First-principles data

## Co$_2$Pt$_3$(110) (I4/mmm, tetragonal), 3.8 Å thick film
r2SCAN results
net magnetization: 1.2 μB/atom

## Co$_4$NiPt$_4$Cu (Cm, monoclinic)
r2SCAN results
net magnetization: 1.0 μB/atom

## Nb$_2$CrMn$_3$Ru$_6$ (C2/m, monoclinic)
PBEsol results
net magnetization: 1.0 μB/atom

## Ru4Co3Au2 (Fmm2)
LDA results
remark: not the ground state
net magnetization: 0.2 μB/atom

## VNbO$_4$(001) (I4$_1$/a, tetragonal), 12.6 Å thick film
r2SCAN results
net magnetization: 0.3 μB/atom

## FeCoNi (Pnma), (001) surface, 7.4 Å film
r2SCAN results
net magnetization: 1.9 μB/atom

## ordered PuAs$_{0.5}$P$_{0.5}$ (P4/mmm, tetragonal)
BEEF-vdW results
net magnetization: 2.5 μB/atom

## DyCuSb$_2$ (P4/nmm, tetragonal)
r2SCAN+SOC results
net magnetization: 1.2 μB/atom

## MoMnAs (F-43m), (110) surface, 11.9 Å film
TASK results
remark: doubtful
net magnetization: 0.2 μB/atom

## CrFeCo2 (I-4m2), (100) surface, 3.5 Å film
HSE06 results
net magnetization: 2.8 μB/atom

## U2AsN2 (P-3m1), (11-20) surface, 7.6 Å film
LDA results
net magnetization: 0.4 μB/atom

## Ni8Sb (I4/mmm), (001) surface, 7.2 Å film
MVS results
remark: doubtful
net magnetization: 0.6 μB/atom

## MnFe$_2$PdNi$_2$(110) (P4/mmm, tetragonal), 5.5 Å thick film
r2SCAN+rVV10 results
net magnetization: 2.0 μB/atom

## MoWMnAl (F-43m, cubic)
r2SCAN results
net magnetization: 0.9 μB/atom

## Heusler NbCo2Al (Fm-3m)
SOGGA results
net magnetization: 0.5 μB/atom
experiment: saturation moment per atom 0.338 μB (at 4.2 or 5 K)

## CrSeI (P2$_1$/m, monoclinic), free-standing 2D crystal, 1 ML
TM results
net magnetization: 1.0 μB/atom